DFT results

r2SCAN+D3(BJ) gives Nb2Sn3Ge (space group Fdd2) (+2.4% uniaxial strain along [001]) a density of states within about 0.4 eV of the Fermi energy of 0.493 states/eV per atom.